We ran r2SCAN+rVV10 on a surface O atom (bonded to Si, and to Al of the adsorbate; 0.3 Å below the adsorbate-free surface's top heavy atom) beside the adsorbed product of the step O-AlMe2* + H2O → O-AlMe(OH)* + CH4 (earlier: AlMe3 monomer binds at O-H and loses Me as CH4) on α-cristobalite SiO2(101) slab with single (Q3) silanols at a coverage of 4.9 nm⁻² (coverage 0.61 per nm²) (remark: the product may have lower forms) and found that its bond length O-Si is 1.59 Å and its bond length O-Al (to the adsorbate) is 1.73 Å.